Relaxed structures from a DFT study of the etch step *Ga + *NH2 + HCl(g) + H2O(g) → *Ga-Cl + H2O(g) + NH3(g) (HCl turning NH2 into NH3, with H2O as the proton's relay) on GaN(0001), with NH2 on three in four of the top Ga atoms and NH3 on the rest

They can include metastable forms and reference structures, such as a clean host or a free molecule. Learned potentials proposed many of the starting structures, and made any amorphous part.

A slab (ClGa48H39N60O), relaxed in r2SCAN+rVV10 with the first 57 atoms held:
149
Lattice="11.0056 0 0 -5.5028 9.5311 0 0 0 27.5" pbc="T T F"
H 1.828 0.011 6
H -0.904 1.588 6
H 1.828 3.165 6
H 7.331 3.188 6
H 4.598 4.766 6
H 7.33 6.342 6
H 1.828 6.365 6
H -0.904 7.942 6
H 1.828 9.52 6
N 7.339 0.003 7.02
N 4.586 1.588 6.954
N 10.085 1.588 7.02
N 1.836 3.18 7.02
N 7.339 3.174 7.02
N -0.917 4.766 6.954
N 4.582 4.766 7.02
N -3.667 6.357 7.02
N 1.836 6.351 7.02
N -0.921 7.943 7.02
N 4.586 7.943 6.954
N -3.667 9.528 7.02
Ga 3.708 0.068 7.603
Ga 0.917 1.588 7.64
Ga 6.342 1.589 7.604
Ga 3.708 3.109 7.603
Ga -1.795 3.245 7.604
Ga 0.839 4.766 7.603
Ga 6.42 4.766 7.64
Ga -1.795 6.286 7.603
Ga 3.708 6.422 7.603
Ga 0.917 7.943 7.64
Ga 6.342 7.943 7.603
Ga 3.708 9.463 7.604
N 3.668 0 9.56
N 9.171 0 9.56
N 0.917 1.589 9.56
N 6.42 1.589 9.56
N -1.834 3.177 9.56
N 3.668 3.177 9.56
N 0.917 4.766 9.56
N 6.42 4.766 9.56
N -1.834 6.354 9.56
N 3.668 6.354 9.56
N -4.586 7.943 9.56
N 0.917 7.943 9.56
Ga 1.834 0 10.198
Ga 7.337 0 10.198
Ga -0.917 1.589 10.198
Ga 4.586 1.589 10.198
Ga 1.834 3.177 10.198
Ga 7.337 3.177 10.198
Ga -0.917 4.766 10.198
Ga 4.586 4.766 10.198
Ga -3.669 6.354 10.198
Ga 1.834 6.354 10.198
Ga -0.917 7.943 10.198
Ga 4.586 7.943 10.198
N 1.837 0.004 12.143
N -0.911 1.587 12.135
N 4.585 1.588 12.144
N 1.831 3.172 12.138
N 7.336 3.184 12.136
N -0.919 4.765 12.146
N 4.591 4.766 12.138
N 1.831 6.358 12.138
N 7.334 6.352 12.143
N -0.916 7.94 12.144
N 4.588 7.942 12.146
N 1.829 9.528 12.136
Ga 9.165 0.005 12.775
Ga 0.918 1.587 12.804
Ga 6.425 1.593 12.779
Ga 3.665 3.181 12.781
Ga 9.17 3.168 12.781
Ga 0.922 4.765 12.78
Ga 6.42 4.766 12.805
Ga 3.665 6.348 12.778
Ga -1.84 6.355 12.792
Ga -4.578 7.946 12.789
Ga 0.916 7.943 12.801
Ga -1.832 9.528 12.791
N 9.161 0.007 14.713
N 0.919 1.585 14.742
N 6.43 1.597 14.715
N 3.665 3.185 14.719
N 9.172 3.159 14.721
N 0.926 4.767 14.721
N 6.419 4.767 14.745
N -1.845 6.349 14.745
N 3.663 6.348 14.723
N 0.916 7.943 14.74
N -4.578 7.953 14.739
N -1.824 9.528 14.743
Ga 4.596 1.601 15.298
Ga -0.914 4.751 15.288
Ga 4.578 7.946 15.273
Ga 1.848 0.013 15.409
Ga 7.333 0.004 15.386
Ga 10.095 1.576 15.395
Ga 1.834 3.175 15.395
Ga 7.341 3.183 15.398
Ga 4.585 4.762 15.401
Ga 1.838 6.359 15.387
Ga 7.32 6.355 15.407
Ga -0.912 7.932 15.4
N 7.188 0.081 17.283
N 1.999 0.151 17.307
N 10.119 1.387 17.304
N 4.649 1.687 17.288
N 1.739 3.189 17.308
N 7.465 3.254 17.309
N -0.912 4.602 17.282
N 4.582 4.684 17.314
N 1.766 6.338 17.328
N 7.112 6.394 17.308
N -0.878 7.702 17.292
N 4.53 7.978 17.263
H 0.821 6.723 17.483
H 5.491 1.186 17.617
H 1.829 2.208 17.584
H 4.683 2.686 17.561
H -1.788 4.111 17.552
H -0.072 4.06 17.553
H 5.368 5.262 17.617
H 1.671 5.358 17.595
H -1.763 7.35 17.638
H 5.315 7.425 17.622
H 3.657 7.567 17.593
H 4.584 8.974 17.554
H 3.799 1.266 17.671
H -0.076 1.864 17.688
H 9.332 1.874 17.725
H 7.364 2.312 17.683
H 2.579 3.61 17.698
H 6.66 3.745 17.688
H 3.769 5.173 17.68
H -0.864 5.529 17.705
H -3.634 7.276 17.733
H 1.407 8.716 17.664
H -2.827 9.043 17.706
H 1.144 0.086 17.846
H 8.06 0.297 17.754
H 7.565 5.649 17.827
H -0.609 8.467 17.902
H 2.184 7.007 18.831
O 2.35 7.508 19.698
H 1.111 8.38 20.06
H 2.473 6.842 20.381
Cl 0.024 9.145 20.36

A slab (ClGa48H39N60O), relaxed in r2SCAN+rVV10 with the first 57 atoms held:
149
Lattice="11.0056 0 0 -5.5028 9.5311 0 0 0 27.5" pbc="T T F"
H 1.828 0.011 6
H -0.904 1.588 6
H 1.828 3.165 6
H 7.331 3.188 6
H 4.598 4.766 6
H 7.33 6.342 6
H 1.828 6.365 6
H -0.904 7.942 6
H 1.828 9.52 6
N 7.339 0.003 7.02
N 4.586 1.588 6.954
N 10.085 1.588 7.02
N 1.836 3.18 7.02
N 7.339 3.174 7.02
N -0.917 4.766 6.954
N 4.582 4.766 7.02
N -3.667 6.357 7.02
N 1.836 6.351 7.02
N -0.921 7.943 7.02
N 4.586 7.943 6.954
N -3.667 9.528 7.02
Ga 3.708 0.068 7.603
Ga 0.917 1.588 7.64
Ga 6.342 1.589 7.604
Ga 3.708 3.109 7.603
Ga -1.795 3.245 7.604
Ga 0.839 4.766 7.603
Ga 6.42 4.766 7.64
Ga -1.795 6.286 7.603
Ga 3.708 6.422 7.603
Ga 0.917 7.943 7.64
Ga 6.342 7.943 7.603
Ga 3.708 9.463 7.604
N 3.668 0 9.56
N 9.171 0 9.56
N 0.917 1.589 9.56
N 6.42 1.589 9.56
N -1.834 3.177 9.56
N 3.668 3.177 9.56
N 0.917 4.766 9.56
N 6.42 4.766 9.56
N -1.834 6.354 9.56
N 3.668 6.354 9.56
N -4.586 7.943 9.56
N 0.917 7.943 9.56
Ga 1.834 0 10.198
Ga 7.337 0 10.198
Ga -0.917 1.589 10.198
Ga 4.586 1.589 10.198
Ga 1.834 3.177 10.198
Ga 7.337 3.177 10.198
Ga -0.917 4.766 10.198
Ga 4.586 4.766 10.198
Ga -3.669 6.354 10.198
Ga 1.834 6.354 10.198
Ga -0.917 7.943 10.198
Ga 4.586 7.943 10.198
N 1.835 0.004 12.142
N -0.912 1.586 12.137
N 4.586 1.587 12.147
N 1.83 3.172 12.135
N 7.336 3.181 12.14
N -0.919 4.766 12.145
N 4.593 4.765 12.136
N 1.832 6.36 12.136
N 7.334 6.352 12.142
N -0.915 7.94 12.143
N 4.587 7.944 12.145
N 1.83 9.529 12.14
Ga 9.167 0.004 12.781
Ga 0.917 1.588 12.803
Ga 6.425 1.592 12.784
Ga 3.663 3.183 12.776
Ga 9.171 3.17 12.783
Ga 0.923 4.767 12.777
Ga 6.422 4.766 12.804
Ga 3.667 6.348 12.776
Ga -1.839 6.356 12.79
Ga -4.58 7.945 12.787
Ga 0.916 7.943 12.802
Ga -1.835 9.525 12.791
N 9.159 0.005 14.724
N 0.917 1.586 14.74
N 6.426 1.598 14.735
N 3.66 3.187 14.713
N 9.174 3.164 14.725
N 0.926 4.769 14.714
N 6.424 4.767 14.743
N 3.667 6.345 14.714
N -1.843 6.352 14.74
N 0.917 7.945 14.742
N -4.582 7.951 14.735
N -1.828 9.522 14.743
Ga 4.579 1.6 15.284
Ga -0.909 4.758 15.289
Ga 4.577 7.94 15.283
Ga 1.841 0.008 15.406
Ga 7.322 0.003 15.383
Ga -0.909 1.579 15.399
Ga 1.829 3.18 15.396
Ga 7.347 3.191 15.4
Ga 4.586 4.763 15.389
Ga 1.839 6.354 15.392
Ga 7.324 6.358 15.406
Ga -0.912 7.926 15.407
N 7.341 0.011 17.331
N 1.95 0.168 17.293
N 10.077 1.432 17.315
N 4.604 1.734 17.275
N 1.715 3.203 17.304
N 7.477 3.251 17.317
N -0.848 4.686 17.279
N 4.646 4.656 17.301
N 1.917 6.449 17.302
N 7.136 6.414 17.306
N -0.803 7.744 17.3
N 4.529 7.902 17.277
H 4.654 2.75 17.511
H -0.001 4.142 17.542
H 8.275 0.358 17.564
H 5.422 1.248 17.64
H 1.819 2.225 17.591
H -1.707 4.222 17.607
H 5.435 5.243 17.584
H -0.775 5.642 17.64
H 1.006 6.816 17.592
H 3.649 7.432 17.559
H 5.337 7.361 17.608
H 1.889 8.554 17.589
H 4.558 8.872 17.622
H 3.755 1.331 17.681
H -0.068 1.82 17.691
H 9.364 2.051 17.692
H 7.406 2.301 17.673
H 2.519 3.657 17.725
H 6.655 3.716 17.695
H 3.847 5.117 17.725
H 1.934 5.523 17.718
H -3.589 7.309 17.692
H 1.099 0.107 17.836
H 7.627 5.691 17.82
H -1.685 7.595 17.772
H -0.352 8.509 17.788
H -2.844 9.162 17.776
H 6.767 0.36 18.908
O 6.478 0.448 19.872
H 5.029 0.157 20.1
H 6.719 1.333 20.162
Cl -1.811 9.417 20.271

A slab (ClGa48H34N59), relaxed in r2SCAN+rVV10 with the first 57 atoms held:
142
Lattice="11.0056 0 0 -5.5028 9.5311 0 0 0 27.5" pbc="T T F"
H 1.828 0.011 6
H -0.904 1.588 6
H 1.828 3.165 6
H 7.331 3.188 6
H 4.598 4.766 6
H 7.33 6.342 6
H 1.828 6.365 6
H -0.904 7.942 6
H 1.828 9.52 6
N 7.339 0.003 7.02
N 4.586 1.588 6.954
N 10.085 1.588 7.02
N 1.836 3.18 7.02
N 7.339 3.174 7.02
N -0.917 4.766 6.954
N 4.582 4.766 7.02
N -3.667 6.357 7.02
N 1.836 6.351 7.02
N -0.921 7.943 7.02
N 4.586 7.943 6.954
N -3.667 9.528 7.02
Ga 3.708 0.068 7.603
Ga 0.917 1.588 7.64
Ga 6.342 1.589 7.604
Ga 3.708 3.109 7.603
Ga -1.795 3.245 7.604
Ga 0.839 4.766 7.603
Ga 6.42 4.766 7.64
Ga -1.795 6.286 7.603
Ga 3.708 6.422 7.603
Ga 0.917 7.943 7.64
Ga 6.342 7.943 7.603
Ga 3.708 9.463 7.604
N 3.668 0 9.56
N 9.171 0 9.56
N 0.917 1.589 9.56
N 6.42 1.589 9.56
N -1.834 3.177 9.56
N 3.668 3.177 9.56
N 0.917 4.766 9.56
N 6.42 4.766 9.56
N -1.834 6.354 9.56
N 3.668 6.354 9.56
N -4.586 7.943 9.56
N 0.917 7.943 9.56
Ga 1.834 0 10.198
Ga 7.337 0 10.198
Ga -0.917 1.589 10.198
Ga 4.586 1.589 10.198
Ga 1.834 3.177 10.198
Ga 7.337 3.177 10.198
Ga -0.917 4.766 10.198
Ga 4.586 4.766 10.198
Ga -3.669 6.354 10.198
Ga 1.834 6.354 10.198
Ga -0.917 7.943 10.198
Ga 4.586 7.943 10.198
N 1.834 0.007 12.138
N -0.911 1.586 12.133
N 4.583 1.59 12.145
N 1.829 3.179 12.143
N 7.336 3.182 12.133
N -0.916 4.766 12.147
N 4.588 4.761 12.139
N 1.837 6.358 12.143
N 7.331 6.353 12.14
N -0.913 7.939 12.147
N 4.589 7.94 12.145
N 1.83 9.527 12.133
Ga 3.665 0 12.778
Ga 9.168 0.003 12.778
Ga 0.916 1.591 12.803
Ga 6.425 1.591 12.777
Ga 3.66 3.18 12.792
Ga 9.17 3.167 12.776
Ga 0.921 4.772 12.795
Ga 6.418 4.765 12.802
Ga -1.846 6.35 12.779
Ga 3.673 6.347 12.79
Ga -4.578 7.948 12.79
Ga 0.926 7.943 12.797
N 9.162 0.002 14.713
N 0.916 1.593 14.736
N 6.429 1.59 14.707
N 3.651 3.172 14.74
N 9.17 3.164 14.709
N 0.918 4.786 14.744
N 6.418 4.765 14.736
N -1.855 6.35 14.74
N 3.68 6.344 14.736
N 0.922 7.944 14.748
N -4.57 7.96 14.732
N -1.83 9.523 14.734
Ga 4.6 1.591 15.3
Ga -0.927 4.752 15.298
Ga -0.915 7.931 15.294
Ga 4.591 7.952 15.293
Ga 1.839 0.023 15.417
Ga 7.34 0.01 15.411
Ga 10.088 1.578 15.39
Ga 1.812 3.182 15.41
Ga 7.339 3.178 15.387
Ga 4.591 4.747 15.405
Ga 1.854 6.366 15.418
Ga 7.304 6.356 15.418
N 7.266 0.134 17.311
N 1.988 0.233 17.301
N 10.131 1.442 17.298
N 4.684 1.564 17.28
N 1.593 3.234 17.303
N 7.441 3.23 17.297
N 4.665 4.534 17.3
N -1.036 4.62 17.282
N 7.087 6.38 17.314
N 2.056 6.518 17.303
N 4.607 8.018 17.273
H -1.93 4.119 17.504
H 4.671 9.015 17.55
H 5.527 1.03 17.566
H 3.817 1.141 17.631
H -0.072 1.995 17.599
H 7.377 2.274 17.648
H 4.774 2.539 17.59
H 6.568 3.657 17.611
H -0.222 4.068 17.588
H 5.423 7.47 17.595
H 3.715 7.617 17.597
Cl -0.901 7.867 17.589
H 1.087 0.37 17.746
H 8.187 0.353 17.677
H 9.338 1.922 17.715
H 1.884 4.096 17.743
H 3.776 4.323 17.734
H -1.031 5.538 17.723
H 7.287 5.463 17.705
H 2.673 5.819 17.697
H -3.234 6.995 17.739
H 1.555 8.745 17.686
H 2.024 2.444 17.774
H 5.099 5.307 17.794
H -3.077 8.975 17.758
H 1.205 6.547 17.851

A slab (ClGa48H34N59), relaxed in r2SCAN+rVV10 with the first 57 atoms held:
142
Lattice="11.0056 0 0 -5.5028 9.5311 0 0 0 27.5" pbc="T T F"
H 1.828 0.011 6
H -0.904 1.588 6
H 1.828 3.165 6
H 7.331 3.188 6
H 4.598 4.766 6
H 7.33 6.342 6
H 1.828 6.365 6
H -0.904 7.942 6
H 1.828 9.52 6
N 7.339 0.003 7.02
N 4.586 1.588 6.954
N 10.085 1.588 7.02
N 1.836 3.18 7.02
N 7.339 3.174 7.02
N -0.917 4.766 6.954
N 4.582 4.766 7.02
N -3.667 6.357 7.02
N 1.836 6.351 7.02
N -0.921 7.943 7.02
N 4.586 7.943 6.954
N -3.667 9.528 7.02
Ga 3.708 0.068 7.603
Ga 0.917 1.588 7.64
Ga 6.342 1.589 7.604
Ga 3.708 3.109 7.603
Ga -1.795 3.245 7.604
Ga 0.839 4.766 7.603
Ga 6.42 4.766 7.64
Ga -1.795 6.286 7.603
Ga 3.708 6.422 7.603
Ga 0.917 7.943 7.64
Ga 6.342 7.943 7.603
Ga 3.708 9.463 7.604
N 3.668 0 9.56
N 9.171 0 9.56
N 0.917 1.589 9.56
N 6.42 1.589 9.56
N -1.834 3.177 9.56
N 3.668 3.177 9.56
N 0.917 4.766 9.56
N 6.42 4.766 9.56
N -1.834 6.354 9.56
N 3.668 6.354 9.56
N -4.586 7.943 9.56
N 0.917 7.943 9.56
Ga 1.834 0 10.198
Ga 7.337 0 10.198
Ga -0.917 1.589 10.198
Ga 4.586 1.589 10.198
Ga 1.834 3.177 10.198
Ga 7.337 3.177 10.198
Ga -0.917 4.766 10.198
Ga 4.586 4.766 10.198
Ga -3.669 6.354 10.198
Ga 1.834 6.354 10.198
Ga -0.917 7.943 10.198
Ga 4.586 7.943 10.198
N 1.832 0.004 12.141
N -0.914 1.586 12.135
N 4.586 1.591 12.146
N 1.831 3.175 12.138
N 7.339 3.182 12.136
N -0.918 4.765 12.147
N 4.589 4.761 12.137
N 1.833 6.359 12.139
N 7.332 6.351 12.142
N -0.914 7.944 12.148
N 4.588 7.941 12.144
N 1.832 9.528 12.137
Ga 3.662 0.005 12.78
Ga 9.17 0.001 12.786
Ga 0.913 1.591 12.802
Ga 6.429 1.592 12.781
Ga 3.662 3.182 12.788
Ga 9.172 3.167 12.783
Ga 0.924 4.768 12.783
Ga 6.418 4.763 12.803
Ga 3.67 6.347 12.784
Ga -1.843 6.353 12.777
Ga -4.583 7.944 12.791
Ga 0.925 7.945 12.798
N 3.662 0.005 14.742
N 9.167 0 14.723
N 0.909 1.59 14.735
N 6.435 1.596 14.715
N -1.83 3.17 14.724
N 3.657 3.176 14.735
N 0.926 4.769 14.721
N 6.418 4.763 14.739
N 3.666 6.342 14.72
N -1.845 6.358 14.739
N -4.581 7.945 14.735
N 0.918 7.946 14.75
Ga 4.601 1.598 15.299
Ga -0.908 4.762 15.285
Ga -0.919 7.947 15.299
Ga 4.579 7.939 15.304
Ga 1.811 0.007 15.411
Ga 7.34 0.006 15.415
Ga 10.083 1.586 15.413
Ga 1.825 3.17 15.4
Ga 7.345 3.187 15.398
Ga 4.586 4.758 15.404
Ga 1.84 6.354 15.412
Ga 7.313 6.351 15.413
N 1.642 0.066 17.301
N 7.278 0.174 17.306
N 10.018 1.418 17.303
N 4.789 1.637 17.283
N 1.717 3.28 17.308
N 7.512 3.289 17.304
N 4.609 4.595 17.312
N -0.942 4.716 17.279
N 1.968 6.357 17.314
N 7.161 6.354 17.314
N 4.532 7.839 17.287
H 5.725 1.211 17.496
H -1.815 4.209 17.542
H 8.216 0.442 17.613
H -0.104 1.03 17.638
H 4.744 2.634 17.568
H -0.086 4.243 17.6
H 1.799 5.402 17.633
H 3.679 7.309 17.551
H 5.388 7.351 17.593
Cl -0.943 7.975 17.601
H 2.108 0.885 17.674
H 7.634 2.349 17.673
H 1.178 2.52 17.704
H 6.633 3.601 17.708
H 3.768 5.019 17.697
H 5.355 5.191 17.667
H 7.395 5.427 17.661
H -0.964 5.659 17.666
H 1.215 6.902 17.72
H -3.138 6.954 17.726
H 4.507 8.78 17.681
H 4.087 1.086 17.765
H 2.609 3.312 17.788
H -3.462 8.807 17.788
H 1.528 8.853 17.791
H -1.239 2.221 17.861

A slab (ClGa48H34N59), relaxed in r2SCAN+rVV10 with the first 57 atoms held:
142
Lattice="11.0056 0 0 -5.5028 9.5311 0 0 0 27.5" pbc="T T F"
H 1.828 0.011 6
H -0.904 1.588 6
H 1.828 3.165 6
H 7.331 3.188 6
H 4.598 4.766 6
H 7.33 6.342 6
H 1.828 6.365 6
H -0.904 7.942 6
H 1.828 9.52 6
N 7.339 0.003 7.02
N 4.586 1.588 6.954
N 10.085 1.588 7.02
N 1.836 3.18 7.02
N 7.339 3.174 7.02
N -0.917 4.766 6.954
N 4.582 4.766 7.02
N -3.667 6.357 7.02
N 1.836 6.351 7.02
N -0.921 7.943 7.02
N 4.586 7.943 6.954
N -3.667 9.528 7.02
Ga 3.708 0.068 7.603
Ga 0.917 1.588 7.64
Ga 6.342 1.589 7.604
Ga 3.708 3.109 7.603
Ga -1.795 3.245 7.604
Ga 0.839 4.766 7.603
Ga 6.42 4.766 7.64
Ga -1.795 6.286 7.603
Ga 3.708 6.422 7.603
Ga 0.917 7.943 7.64
Ga 6.342 7.943 7.603
Ga 3.708 9.463 7.604
N 3.668 0 9.56
N 9.171 0 9.56
N 0.917 1.589 9.56
N 6.42 1.589 9.56
N -1.834 3.177 9.56
N 3.668 3.177 9.56
N 0.917 4.766 9.56
N 6.42 4.766 9.56
N -1.834 6.354 9.56
N 3.668 6.354 9.56
N -4.586 7.943 9.56
N 0.917 7.943 9.56
Ga 1.834 0 10.198
Ga 7.337 0 10.198
Ga -0.917 1.589 10.198
Ga 4.586 1.589 10.198
Ga 1.834 3.177 10.198
Ga 7.337 3.177 10.198
Ga -0.917 4.766 10.198
Ga 4.586 4.766 10.198
Ga -3.669 6.354 10.198
Ga 1.834 6.354 10.198
Ga -0.917 7.943 10.198
Ga 4.586 7.943 10.198
N 1.834 0.005 12.141
N -0.913 1.585 12.137
N 4.585 1.589 12.144
N 1.829 3.175 12.137
N 7.336 3.181 12.136
N -0.918 4.764 12.147
N 4.591 4.764 12.134
N 1.832 6.359 12.138
N 7.335 6.352 12.141
N 4.588 7.944 12.144
N 1.832 9.528 12.138
N -0.913 7.941 12.151
Ga 3.664 0.003 12.781
Ga 9.168 0.003 12.786
Ga 0.914 1.59 12.805
Ga 6.425 1.591 12.783
Ga 3.663 3.183 12.78
Ga 9.169 3.166 12.785
Ga 0.923 4.767 12.786
Ga 6.419 4.764 12.801
Ga -1.841 6.349 12.781
Ga 3.669 6.348 12.779
Ga -4.58 7.946 12.789
Ga 0.927 7.944 12.798
N 3.67 0 14.743
N 9.162 -0.001 14.728
N 0.915 1.59 14.739
N 6.427 1.591 14.719
N 3.66 3.183 14.716
N 9.171 3.161 14.724
N 0.923 4.772 14.727
N 6.421 4.767 14.735
N 3.665 6.346 14.712
N -1.841 6.35 14.745
N -4.575 7.951 14.733
N 0.924 7.946 14.753
Ga 4.594 1.606 15.299
Ga -0.912 4.748 15.3
Ga -0.913 7.939 15.296
Ga 4.583 7.935 15.291
Ga 1.831 0.015 15.418
Ga 7.341 0.011 15.417
Ga 10.094 1.575 15.406
Ga 1.83 3.178 15.4
Ga 7.337 3.186 15.4
Ga 4.588 4.763 15.394
Ga 1.844 6.352 15.411
Ga 7.314 6.353 15.415
N 1.929 0.19 17.307
N 7.294 0.17 17.313
N 10.12 1.398 17.312
N 4.599 1.709 17.285
N 1.705 3.202 17.309
N 7.451 3.232 17.308
N -0.924 4.614 17.289
N 4.592 4.653 17.303
N 7.152 6.349 17.313
N 1.989 6.356 17.315
N 4.588 7.885 17.277
H 4.595 2.722 17.532
H 3.755 1.25 17.641
H 5.442 1.256 17.65
H 1.828 2.228 17.598
H 7.395 2.258 17.617
H -1.79 4.103 17.553
H -0.071 4.09 17.561
H 5.381 5.208 17.635
H 3.733 7.393 17.585
H 5.431 7.366 17.574
Cl -0.918 7.928 17.601
H 4.611 8.859 17.612
H 8.212 0.138 17.739
H 1.016 0.216 17.746
H 9.3 1.836 17.721
H -0.109 1.935 17.689
H 2.508 3.672 17.718
H 6.609 3.651 17.693
H 3.786 5.168 17.654
H -0.917 5.533 17.729
H 1.71 5.455 17.691
H 7.452 5.453 17.689
H -3.228 7.027 17.734
H 1.324 7.009 17.714
H -3.04 8.99 17.758
H 1.233 8.987 17.762

A slab (ClGa48H39N60O), relaxed in r2SCAN+rVV10 with the first 57 atoms held:
149
Lattice="11.0056 0 0 -5.5028 9.5311 0 0 0 27.5" pbc="T T F"
H 1.828 0.011 6
H -0.904 1.588 6
H 1.828 3.165 6
H 7.331 3.188 6
H 4.598 4.766 6
H 7.33 6.342 6
H 1.828 6.365 6
H -0.904 7.942 6
H 1.828 9.52 6
N 7.339 0.003 7.02
N 4.586 1.588 6.954
N 10.085 1.588 7.02
N 1.836 3.18 7.02
N 7.339 3.174 7.02
N -0.917 4.766 6.954
N 4.582 4.766 7.02
N -3.667 6.357 7.02
N 1.836 6.351 7.02
N -0.921 7.943 7.02
N 4.586 7.943 6.954
N -3.667 9.528 7.02
Ga 3.708 0.068 7.603
Ga 0.917 1.588 7.64
Ga 6.342 1.589 7.604
Ga 3.708 3.109 7.603
Ga -1.795 3.245 7.604
Ga 0.839 4.766 7.603
Ga 6.42 4.766 7.64
Ga -1.795 6.286 7.603
Ga 3.708 6.422 7.603
Ga 0.917 7.943 7.64
Ga 6.342 7.943 7.603
Ga 3.708 9.463 7.604
N 3.668 0 9.56
N 9.171 0 9.56
N 0.917 1.589 9.56
N 6.42 1.589 9.56
N -1.834 3.177 9.56
N 3.668 3.177 9.56
N 0.917 4.766 9.56
N 6.42 4.766 9.56
N -1.834 6.354 9.56
N 3.668 6.354 9.56
N -4.586 7.943 9.56
N 0.917 7.943 9.56
Ga 1.834 0 10.198
Ga 7.337 0 10.198
Ga -0.917 1.589 10.198
Ga 4.586 1.589 10.198
Ga 1.834 3.177 10.198
Ga 7.337 3.177 10.198
Ga -0.917 4.766 10.198
Ga 4.586 4.766 10.198
Ga -3.669 6.354 10.198
Ga 1.834 6.354 10.198
Ga -0.917 7.943 10.198
Ga 4.586 7.943 10.198
N 1.836 0.004 12.143
N -0.911 1.586 12.136
N 4.585 1.588 12.144
N 1.831 3.172 12.138
N 7.336 3.184 12.136
N -0.919 4.765 12.146
N 4.591 4.766 12.138
N 1.831 6.359 12.138
N 7.334 6.352 12.143
N -0.916 7.94 12.144
N 4.588 7.943 12.147
N 1.829 9.528 12.136
Ga 9.165 0.005 12.776
Ga 0.918 1.587 12.804
Ga 6.425 1.593 12.779
Ga 3.665 3.181 12.78
Ga 9.17 3.168 12.781
Ga 0.922 4.765 12.78
Ga 6.42 4.766 12.804
Ga 3.665 6.349 12.778
Ga -1.84 6.355 12.792
Ga -4.578 7.946 12.789
Ga 0.916 7.943 12.801
Ga -1.833 9.528 12.791
N 9.16 0.007 14.714
N 0.919 1.585 14.743
N 6.431 1.597 14.716
N 3.665 3.184 14.718
N 9.173 3.16 14.721
N 0.926 4.767 14.722
N 6.419 4.767 14.744
N -1.845 6.349 14.745
N 3.663 6.349 14.723
N 0.916 7.943 14.741
N -4.578 7.953 14.74
N -1.824 9.528 14.742
Ga 4.596 1.601 15.296
Ga -0.913 4.752 15.288
Ga 4.578 7.946 15.274
Ga 1.848 0.013 15.409
Ga 7.332 0.004 15.389
Ga 10.095 1.576 15.395
Ga 1.834 3.175 15.394
Ga 7.341 3.183 15.396
Ga 4.585 4.762 15.398
Ga 1.839 6.36 15.388
Ga 7.32 6.355 15.407
Ga -0.912 7.932 15.4
N 7.185 0.082 17.287
N 2.001 0.152 17.307
N 10.12 1.387 17.304
N 4.648 1.69 17.285
N 1.739 3.189 17.308
N 7.466 3.257 17.308
N -0.913 4.603 17.282
N 4.584 4.682 17.31
N 1.768 6.338 17.329
N 7.111 6.395 17.308
N -0.877 7.702 17.292
N 4.529 7.978 17.263
H 0.823 6.725 17.483
H 5.491 1.19 17.614
H 1.832 2.208 17.584
H 4.681 2.691 17.553
H -1.789 4.114 17.551
H -0.074 4.06 17.553
H 5.369 5.263 17.612
H 1.67 5.358 17.595
H -1.761 7.349 17.64
H 5.313 7.426 17.623
H 3.655 7.569 17.595
H 4.583 8.975 17.554
H 3.798 1.269 17.668
H -0.075 1.866 17.686
H 9.334 1.873 17.725
H 7.368 2.315 17.682
H 2.577 3.612 17.699
H 6.659 3.746 17.686
H 3.771 5.169 17.677
H -0.864 5.53 17.704
H -3.634 7.278 17.73
H 1.407 8.718 17.67
H -2.826 9.042 17.706
H 1.146 0.088 17.846
H 8.057 0.3 17.758
H 7.566 5.652 17.827
H -0.607 8.465 17.903
H 2.191 6.996 18.832
O 2.358 7.494 19.701
H 1.104 8.321 20.078
H 2.482 6.825 20.382
Cl -0.008 9.042 20.402
